DFT results

Compound; Symmetry; Case; Functional; Result
RbGaP (rubidium gallium phosphide); C2/m; neutral missing rubidium atom (v_{Rb}), 36-atom supercell; DFT-r2SCAN; "calculated max. energy gap near EF 0.651 eV; calculated highest occupied to lowest unoccupied eigenvalue gap 0.000 eV"
Lu₂SnCl₂ (lutetium tin chloride); P-3m1; two-dimensional (2D) nanosheet, 1 layer thick; optB88-vdW; near-Fermi-level density of states (DOS, window half-width ≈ 0.2 eV) 0.262 states/eV per atom
BaIrNiZn intermetallic; R3m; (11-20) facet, 4.3 Å thin film; BEEF-vdW; WF 3.67 eV
ScRu₃Sn₂ intermetallic; P-3m1; (10-10) facet, 3.9 Å thin film; PBEsol+DMFT; "largest long-lived d-shell local moment in the paramagnetic state 0.403 μ_B; maximum short-time (τ = 0) d-shell moment 1.607 μ_B; mass enhancement factor 1.323"